First-principles data

Task: estimate the HSE06 hybrid DFT result for F on C's site next to Ga on Si's site in 4H-SiC (P63mc) (4H polytype, charge +1, spin 1/2, on the hexagonal site of Si and the quasi-cubic site of C, about C1 symmetry, nucleus: C with 4 Si at 1.88 to 1.89 Å, 4.59 Å from the atom with the most spin) (remark: this charge is never the stable one).
Answer: ¹³C Fermi contact term a 15.9 MHz, ¹³C anisotropic hyperfine parameter b (A∥ = a + 2b) 1.30 MHz, integrated spin magnetization in the atom's Voronoi volume 0.014 electrons, s-projected spin magnetization within the atom's PAW sphere 0.002 electrons and p-projected spin magnetization within the atom's PAW sphere 0.007 electrons